{"compound": "Cs2CuAlI6", "space_group": "Fm-3m", "method": "DFT (PBE)", "volume per atom [Å3/atom]": 38.2}